{"formula": "ZrAuLi", "sg": "I4mm", "xc": "DFT-PBEsol", "lowest ω_opt(Γ) (< 0 if imaginary) [cm^-1]": 115.6}
{"formula": "Pt3SSe2Te3", "sg": "P3m1", "case": "uniaxial strain ε = +2% along [1-100]", "xc": "rVV10", "lowest ω_opt(Γ) (< 0 if imaginary) [cm^-1]": 26.72}
{"formula": "Sr2PdSe", "sg": "R-3m", "xc": "MACE-MPA-0 (machine-learned potential)", "lowest ω_opt(Γ) (< 0 if imaginary) [cm^-1]": 77.81}
{"formula": "BaLaS2F", "sg": "P4/nmm", "xc": "PET-MAD-S 1.6 (machine-learned potential)", "lowest ω_opt(Γ) (< 0 if imaginary) [cm^-1]": 25.34}